Calculated properties

Formula & Symmetry & Functional & E_form [eV per atom] \\
\hline
C2Nb4PSn & P-6m2 & TM & -0.77 \\